DFT results

Compound & System & Method & Remark & Result \\
\hline
silanol-terminated SiO2 (α-cristobalite, (101) face) with 4.9 single ≡Si–OH sites per nm² & Si atom (in C5H13OSi; bonded to O and 2 C, and to O of the surface) of the adsorbed product of the step O-SiMe2(NMe2)* + iPrOH → O-SiMe2(OiPr)* + HNMe2 (earlier: SiMe2(NMe2)2 binds at O-H and loses NMe2 as HNMe2), surface coverage 0.61 nm⁻² & r2SCAN on r2SCAN+rVV10 geometries & the product may have lower forms & ground-state QTAIM charge of Si 3.00 e; atoms-in-molecules (AIM) charge on Si with the core vacancy present and its charge counted 2.58 e; Bader electrons gained by the adsorbate upon core-hole creation (overestimates the charge transfer) 0.20 \\
beta-silicon nitride & P–vacancy defect pair (P_Si–Vac_N), +2 charge state, on the nitrogen site with 3 silicon neighbors between 1.73 and 1.74 Å & r2SCAN & the vacancy's electrons may be shared out unevenly & mean Bader charge on 2 Si atoms at 3.2 Å from the defect centre 3.07 e; net Bader charge of one nitrogen atom located 3.4 Å from the centre of the defect -2.31 e; net Bader charge of one silicon atom located 3.5 Å from the centre of the defect 3.09 e; net Bader charge of one nitrogen atom located 3.5 Å from the centre of the defect -2.29 e; net Bader charge of one nitrogen atom located 3.6 Å from the centre of the defect -2.31 e; net Bader charge of one silicon atom located 3.7 Å from the centre of the defect 3.08 e \\
bare (100)-oriented silicon surface with asymmetric dimers in a primitive (2×2) pattern & surface Si atom (bonded to 3 Si, and to Cl of the adsorbate; 0.4 Å below the adsorbate-free surface's top heavy atom; one of 2 alike) beside reacted TaCl5 (split into Cl4Ta (on Si) and Cl (on Si)), surface coverage 0.85 nm⁻² & r2SCAN on r2SCAN+rVV10 geometries & other products may be lower & ground-state QTAIM charge of Si 0.55 e; atoms-in-molecules (AIM) charge on Si with the core vacancy present and its charge counted -0.48 e; range of initial-state Si 2p3/2 core-level shifts among like atoms (max − min) 0.12 eV \\
clean NiSi(010) slab (Miller indices referred to the Pnma cell with b shortest) & Si atom (in SiH2; bonded to 2 H, and to 2 Si and Ni of the surface) of reacted SiH3 (split into SiH2 (on Ni and Si) and H (on Si)), surface coverage 0.89 nm⁻² & r2SCAN on r2SCAN+rVV10 geometries & the thin slab distorts; the surface is metastable, as it has a lower form; other products may be lower & ground-state QTAIM charge of Si 1.15 e; atoms-in-molecules (AIM) charge on Si with the core vacancy present and its charge counted -0.17 e; Bader electrons gained by the adsorbate upon core-hole creation (overestimates the charge transfer) 1.66 \\